| formula | symmetry | theory | remark | result |
|---|---|---|---|---|
| Ba2Cu2ThSe5 | C2/m | r²SCAN+rVV10 shifted to the HSE06 gap | - | calculated absorption edge offset above Eg 0.20 eV; energy at which direct absorption first reaches 10 per micrometre 3.02 eV; direct-transition absorption coefficient α(589 nm) 2.5 per μm; η_max of an ideal 0.5 μm thick solar cell (direct transitions only) 23.3 % |
| tetragonal Ag2AsMgSe4 | I-4 | r²SCAN+rVV10 | - | R at λ = 450 nm 29 %; R at λ = 550 nm 25 %; R at λ = 633 nm 31 %; R at λ = 650 nm 31 % |
| monoclinic CsFO3U | P21/m | r²SCAN | - | b-axis hole effective mass 3.2 m0; mh* along a 6.4 m0 |
| rhombohedral Pb4Se5Sn | R-3m | r²SCAN+rVV10 | - | formation enthalpy -0.62 eV atom⁻¹ |
| tetragonal MnNb4Si | P4/mcc | r²SCAN | - | net spin moment 0.00 μB/atom |
| rhombohedral BaCuNiSr | R3m | r²SCAN+rVV10 | metallic, and in good metals electrons carry most of the heat | Pugh's ductility index (B/G) 2.59; P-wave velocity VP 2.79 km s⁻¹; speed of sound (transverse waves) 1.41 km s⁻¹; Debye-averaged speed of sound 1.58 km s⁻¹; Debye temperature 149 K; minimum lattice thermal conductivity 0.31 W m-1 K-1 |
| hexagonal AsC2SiTa4 | P-6m2 | r²SCAN | - | arsenic 4s occupation number per atom 1.5; EF-referenced center of mass of the occupied As 4s partial DOS -12.44 eV; arsenic 4p occupation number per atom 3.7; EF-referenced center of mass of the occupied As 4p partial DOS -4.56 eV |
| orthorhombic B8Cr2ScY | Pmc21 | r²SCAN | - | ⟨V_Bader⟩(Y) 12.2 Å^3; ⟨V_Bader⟩(Sc) 9.6 Å^3; ⟨V_Bader⟩(Cr) 9.3 Å^3; ⟨V_Bader⟩(B) 9.1 Å^3 |
| monoclinic MnO7P2 | P21/c | r²SCAN+U shifted to the HSE06 gap | - | energy at which direct absorption first reaches 1 per micrometre 3.14 eV; calculated absorption edge offset above Eg 0.21 eV; energy at which direct absorption first reaches 10 per micrometre 3.41 eV; direct-transition absorption coefficient α(589 nm) 0.00 per μm; η_max of an ideal 0.5 μm thick solar cell (direct transitions only) 3.3 % |
| rhombohedral Mn3Sn2 | R-3m | r²SCAN | - | incompressibility 48 GPa |
| tetragonal Mo3Ta2 | P4/mmm | r²SCAN | - | calculated E_gap with SO coupling 0.00 eV |
| tetragonal Pt12WZn3 | P4/mmm | r²SCAN | - | density of states at the Fermi energy including spin-orbit interaction 0.80 per eV per atom; cohesive energy including spin-orbit coupling 4.95 eV atom⁻¹ |
| tetragonal Cl2InTl | P4mm | HSE06 | - | calculated Eg 2.75 eV |
| monoclinic Ba2NbO6Sr | C2/m | r²SCAN | - | local magnetic moment on Nb -0.03 μB |
| ZrTi5C6 | C2/m | r²SCAN | - | shear elastic modulus 182 GPa; Young's modulus of elasticity 441 GPa; lateral contraction ratio ν 0.21; theoretical density 5.23 g/cm^3; bulk modulus B 253 GPa; AU 0.01 |
| orthorhombic As3BaSr | Cmmm | r²SCAN+rVV10 | - | mean imaginary part of the interband dielectric function from 800 to 2500 nm 15 |
| monoclinic As4Mo3Ti | Pm | r²SCAN | - | N(EF) 0.61 per eV per atom |
| cubic Cr4MoPt | F-43m | r²SCAN | - | largest sphere-integrated spin magnetic moment 0.78 μB; mean spin splitting ⟨ΔEs⟩ of the filled bands (topmost 1 eV) 0.142 eV; mean spin-splitting energy over the first 1 eV of the unoccupied bands 0.16 eV; maximal spin polarization P of the charge current 17 %; energy difference E_non-AM − EAM between the most stable non-altermagnetic and altermagnetic orders 3.7 meV per magnetic atom |
| C27H18Br2 | C2 | r²SCAN+rVV10 | - | elastic tensor component C44 1.6 GPa; elastic tensor component C55 6.6 GPa; elastic tensor component C66 3.0 GPa; elastic tensor component C15 -1.0 GPa; elastic tensor component C25 1.4 GPa; elastic tensor component C35 0.5 GPa |
| tetragonal Al4CrMn | P4/mmm | r²SCAN | - | position of the reflectivity dip 620 nm; R at the reflectance dip 46 % |
| YMg5 | P-62m | r²SCAN | - | position of the reflectivity dip 650 nm; R at the reflectance dip 66 % |
| triclinic CaCoLa2O6 | P-1 | r²SCAN+U | - | oxygen 2p occupation number per atom 4.9; DOS-weighted average of E − E_VBM over occupied O 2p states -1.87 eV |
| cubic TaZn4Zr | F-43m | r²SCAN | - | imaginary part of the dielectric constant due to interband transitions at 0.5 eV 69; imaginary part of the dielectric constant due to interband transitions at 0.75 eV 46; imaginary part of the dielectric constant due to interband transitions at 1 eV 46; imaginary part of the dielectric constant due to interband transitions at 1.25 eV 30; imaginary part of the dielectric constant due to interband transitions at 1.5 eV 30; imaginary part of the dielectric constant due to interband transitions at 2 eV 17 |
| tetragonal Al2SnTe | I-42d | r²SCAN+rVV10 | - | average partial charge on aluminum by Bader partitioning 1.62 e; average partial charge on tin by Bader partitioning -1.79 e; average partial charge on tellurium by Bader partitioning -1.44 e |